Simulation summary

1. barite-type BaCrO4: HSE06 median energy of the optical transitions 7.877 eV
2. NaAgSe in Cmme: N12 elastic Debye temperature 126.5 K